HSE06 hybrid DFT run on SrMgAuSi2 (F222) finished: D(E) averaged from about 0.4 eV below to about 0.4 eV above EF = 0.196 states/eV per atom
r2SCAN meta-GGA run on rhombohedral Hg3Se3TeZn (R3m) finished: atomic volume = 29 A^3/atom
DFT-LDA run on tetragonal BCHf2 (I41/amd) finished: E_form = -0.7 eV per atom
MACE-MPA-0 (machine-learned potential) run on orthorhombic Cd2InLa3Mg3Sc3 (Imm2) finished: bulk modulus = 48 GPa
DFT (PBEsol) run on tetragonal CdGe2MgP4 (I-4) finished: atomic volume = 22 A^3/atom
DFT (PBEsol) run on cubic ordered Cs0.75Li0.25Br (Pm-3m) finished: average high-frequency dielectric constant = 2.726, n_avg (long-wavelength limit, mean over directions) = 1.651, refractive index difference ne − no = 0.000
r2SCAN meta-GGA run on monoclinic Au2Cl3IK2 (Cm) finished: static dielectric constant = 4
r2SCAN meta-GGA run on L12 Pd3Sn (Pm-3m) (remark: without LO-TO splitting) finished: highest optical phonon frequency at Γ = 198 cm-1
DFT (PBEsol) run on TaNbNi (Cmmm) finished: bulk modulus = 208 GPa
DFT (PBEsol) run on tetragonal CoPdSn4 (P4/mmm) finished: bulk modulus = 99 GPa
DFT (PBEsol) run on cubic perovskite BaNbO3 (Pm-3m) finished: D(E) averaged from about 0.4 eV below to about 0.4 eV above EF = 0.243 states/eV per atom, Hill-averaged shear modulus GH = 97.89 GPa, Young's modulus (Voigt–Reuss–Hill average) = 250.1 GPa, elastic stiffness coefficient c11 = 358.5 GPa, elastic stiffness coefficient c12 = 101.8 GPa, elastic stiffness coefficient c44 = 81.58 GPa
r2SCAN meta-GGA run on orthorhombic LaNi2Ti (Amm2) finished: theoretical density = 6.975 g/cm³, mean nearest-neighbour (NN) spacing = 2.526 Å, lattice parameter a = 4.223 Å, lattice parameter b = 3.344 Å, lattice constant c = 10.26 Å, avg. NN distance at the Ti site (7 neighbors) = 2.724 Å